Formula; Space group; Case; Method; Remark; Orientationally averaged effective hole mass (harmonic average) [m0]
Zr2Ag2ZnF14; C2/m; -; PBEsol; doubtful; 1.931
Li2HgGeS2Se2; Fmm2; -2% biaxial strain in the (001) plane; PBEsol; doubtful; 0.957
Li2SrGeSe4; I-42m; -; LDA; -; 0.553
CS2; P42/mnm; -; vdW-DF3-opt2; doubtful; 1.040